Formula  Space group  Functional  Remark  Result
Hg2CuP  Cmcm  PBEsol  doubtful  DOS near EF (about ±0.2 eV) 0.345 states/eV per atom
Cd1 O7 Sb2 Zn1  Imma, No. 74  r2SCAN  -  average volume per atom 12.0 Å³/atom